Ta3Pb (P4/mmm); GAM; softest optical mode frequency at q = 0 (negative if unstable): 117.8 cm⁻¹
CdSr₄S₅ (I4/mmm, no. 139); DFT-PBEsol; softest optical mode frequency at q = 0 (negative if unstable): -81.09 cm⁻¹; ⟨ε_∞⟩: 5.748; long-wavelength refractive index n_∞ averaged over polarisation directions: 2.397; signed birefringence (n_ε − n_ω): -0.038
Al₄CuMg (C2/m, no. 12), at the lattice parameters of MgAgAl₄; EAM (force field); softest optical mode frequency at q = 0 (negative if unstable): 65.15 cm⁻¹
Sn₃SeS₅ (R3, no. 146), uniaxial [112̄0] strain of -2.25%, laterally clamped; r²SCAN+D3(BJ); softest optical mode frequency at q = 0 (negative if unstable): 73.05 cm⁻¹
PtFeCaSi₂ (I4̄m2, no. 119); DFT-PBEsol; softest optical mode frequency at q = 0 (negative if unstable): 165.5 cm⁻¹
Sr2Au3Ge (R-3m); DFT (r2SCAN); softest optical mode frequency at q = 0 (negative if unstable): 36.83 cm⁻¹
Rh₂NiTi₃ (P4/mmm, no. 123); DFT-PBEsol; softest optical mode frequency at q = 0 (negative if unstable): 68.96 cm⁻¹
CoMnLa₂Si₆ (Amm2, no. 38); DFT-PBEsol; softest optical mode frequency at q = 0 (negative if unstable): 106.3 cm⁻¹
Al₂CuNiPt₂ (R3m, no. 160); DFT (r2SCAN); softest optical mode frequency at q = 0 (negative if unstable): 66.69 cm⁻¹
H₃SBr (R3m, no. 160), uniaxial [11̄00] strain of +3%, laterally clamped; PET-OMat-S+D3(BJ) (machine-learned potential); softest optical mode frequency at q = 0 (negative if unstable): 99.87 cm⁻¹
TaWCo4 (Cmmm); DFT-PBEsol (remark: doubtful: the cells may differ in a second way, such as a distortion that only some of them made, so their differences needn't come from the stated change); softest optical mode frequency at q = 0 (negative if unstable): -118.8 cm⁻¹
Ba2AlNbO6 (Fm-3m); DFT (r2SCAN); softest optical mode frequency at q = 0 (negative if unstable): 139.5 cm⁻¹; ⟨ε_∞⟩: 4.531; long-wavelength refractive index n_∞ averaged over polarisation directions: 2.128; signed birefringence (n_ε − n_ω): 0.000